DFT results

hybrid DFT (HSE06) predicts that Cs₄Zn₇Te₅O₂₄ in P312 has a calculated band gap E_g of 3.41 eV.
r2SCAN+rVV10 predicts that TlLuS₂ in R3̄m has a shear modulus G of 33 GPa and an elastic modulus of 82 GPa.
DFT-PBE predicts that CsAuHg in Imm2 has a magnetic moment of 0.00 μ_B/atom.
HSEsol gives CuCdBS₃ in P2₁ a cell volume per atom of 16.8 Å³ per atom.
DFT (r2SCAN) predicts that Ce₂PtSi₃ in P6/mmm has a calculated band gap E_g of 0.00 eV.
DFT (r2SCAN) predicts that CeScPaO₆ in Imm2 (without spin polarization) has a bulk modulus K of 208 GPa.
r2SCAN+rVV10 gives ordered Rb₀.₂Na₀.₈Br in I4̄ a calculated band gap E_g of 4.62 eV.
DFT (r2SCAN) predicts that KAlMo₂O₈ in P3̄m1 has a ρ of 3.42 g/cc, an energy above the lowest-energy combination of other phases of -15 meV/atom and a crystal binding energy relative to isolated atoms of 5.64 eV per atom. In the lab, it shows a density of 3.4 g/cm³ (X-ray density).
r2SCAN+U predicts that K₂CuMnF₆ in Cmmm has a magnetic moment of 0.40 μ_B/atom.
DFT (r2SCAN) gives VMnFe₄Si₂ in P4/mmm a formation energy from the elements of -0.27 eV per atom.
the RPA on formation and cohesion (on PBEsol's orbitals) predicts that hexagonal Ni₂Si has an energy of formation from the elements within the RPA of -0.40 eV per atom. In the lab, Ni2Si (δ, orthorhombic, Pnma) shows a formation enthalpy of -33.6 kcal/mol.
r2SCAN+U predicts that Co₂PtO₅ in C2/c has a bulk modulus K of 208 GPa.
DFT (r2SCAN) gives SmTiO₃Cl in C2/m a formation energy from the elements of -3.39 eV per atom.
DFT (r2SCAN) predicts that NaVAs in P4/nmm has a cell volume per atom of 19.3 Å³ per atom.
DFT (r2SCAN) gives Li2MnClF4 in C2/m a formation energy from the elements of -2.77 eV per atom.
DFT-PBE gives Zn2NiO4 in Imma a formation energy from the elements of -1.07 eV per atom.